According to r2SCAN+rVV10+SOC, a (110) slab of Cu1 Rh5 in P4/mmm (5.7 Å thick layer) has an E_surf of 2.87 J m⁻².
At the PET-OMat-S (machine-learned potential) level, a (010) slab of Cd4 S5 Zn1 in Imm2 (10.2 Å thick layer) shows an E_surf of 0.37 J m⁻².
According to PET-OMAD-S+D3(BJ) (machine-learned potential), a (112̄0) slab of K5 Li1 Sb2 in R3̄m (11.9 Å thick layer) has an E_surf of 0.44 J m⁻².
According to r2SCAN meta-GGA, a (100) slab of Mo6 Nb2 W1 in C2/m (12.1 Å thick layer) has an E_surf of 3.21 J m⁻².
At the PET-OMat-S (machine-learned potential) level, a (010) slab of Ir3 La1 Mg3 Y2 in Amm2 (6.3 Å thick layer) shows an E_surf of 1.16 J m⁻².
According to HSE06 hybrid DFT, a (010) slab of Ga2 S2 Te1 in Cc (10.4 Å thick layer) has an E_surf of 0.55 J m⁻².
According to MACE-MPA-0 (machine-learned potential), a (001) slab of Ge6 Nb2 Ti1 in C222 (6.8 Å thick layer) has an E_surf of 1.56 J m⁻².
According to HSE06 hybrid DFT, a (112̄0) slab of N2 Y3 in R3̄m (5.2 Å thick layer) (remark: doubtful: it includes the strain energy of another functional's geometry) has an E_surf of 1.49 J m⁻².
According to WC, a (110) slab of Co4 Ni1 Ru1 in Amm2 (5.3 Å thick layer) (remark: doubtful: it includes the strain energy of another functional's geometry) has an E_surf of 3.39 J m⁻².
According to r2SCAN meta-GGA, a (100) slab of C1 Na1 Np1 O5 in Pmn2₁ (7.3 Å thick layer) (remark: doubtful: the cell isn't fully relaxed) has an E_surf of 1.11 J m⁻².
At the HISS level, the (001) surface of PbO2 in C2/m (8.4 Å film) (remark: doubtful: it includes the strain energy of another functional's geometry) shows an E_surf of 0.94 J m⁻².
According to HSE06 hybrid DFT, the (11-20) surface of TaMo5 in P-3m1 (8.9 Å film) (remark: doubtful: it includes the strain energy of another functional's geometry) has an E_surf of 3.23 J m⁻².
According to HSE06 hybrid DFT, the (001) surface of MnAsSe in P21/c (8.0 Å film) (remark: doubtful: it includes the strain energy of another functional's geometry) has an E_surf of 0.15 J m⁻².
According to r2SCAN meta-GGA, a (110) slab of Cu1 Mg1 P1 in F4̄3m (4.1 Å thick layer) has an E_surf of 0.77 J m⁻².
At the r2SCAN+D3(BJ)-ATM level, a (101̄0) slab of N2 O1 Ti6 in P3̄1m (4.5 Å thick layer) shows an E_surf of 3.04 J m⁻².
At the r2SCAN meta-GGA level, the (100) surface of YRh2Zn2 in P4/mbm (10.8 Å film) shows an E_surf of 1.88 J m⁻².
At the GGA-PBEsol level, the (11-20) surface of Hf2AlC MAX phase in P63/mmc (4.9 Å film) shows an E_surf of 2.53 J m⁻².
According to r2SCAN+D3(BJ), a (110) slab of Al1 In1 P2 in I4̄2d (8.0 Å thick layer) (remark: doubtful: it includes the strain energy of another functional's geometry) has an E_surf of 1.01 J m⁻².
At the DFT-LDA level, a (110) slab of Au4 Si1 in C222₁ (14.0 Å thick layer) (remark: doubtful: it includes the strain energy of another functional's geometry) shows an E_surf of 1.34 J m⁻².
According to GGA-PBEsol, a (001) slab of Ir6 Ti5 V1 in Immm (12.1 Å thick layer) has an E_surf of 2.83 J m⁻².
According to DFT-LDA, the (010) surface of Pd5Se in C2/m (8.7 Å film) (remark: doubtful: it includes the strain energy of another functional's geometry) has an E_surf of 1.53 J m⁻².
At the GGA-PBEsol level, a (110) slab of Au8 V1 in I4/mmm (12.3 Å thick layer) (remark: not the ground state) shows an E_surf of 1.05 J m⁻².
At the GGA-PBEsol level, a (110) slab of Nb1 O4 Sc1 in C2/m (3.7 Å thick layer) shows an E_surf of 0.62 J m⁻².
At the HSEsol level, a (112̄0) slab of Cu2 Mg1 Se2 in R3̄m (11.7 Å thick layer) (remark: doubtful: it includes the strain energy of another functional's geometry) shows an E_surf of 0.55 J m⁻².